Calculated properties

DFT (r2SCAN) run on hexagonal TaIr3 (P6_3/mmc, hexagonal) finished: states at the Fermi level = 0.33 per eV per atom
DFT (r2SCAN) run on orthorhombic La2TiS5 (Pnma, orthorhombic) finished: mean Bader basin volume (La) = 19.7 Å³, mean Bader basin volume (Ti) = 9.4 Å³, mean Bader basin volume (S) = 24.1 Å³